Q: What does DFT (PBEsol) give for SrAl₂Te₄ (P4/nbm)?
A: The average high-frequency dielectric constant is 7.899 and the static refractive index n(0) averaged over directions is 2.811.

Task: estimate the DFT (PBEsol) result for Cs2Cu2Cl2IBr (Amm2).
Answer: average high-frequency dielectric constant 4.011 and static refractive index n(0) averaged over directions 2.003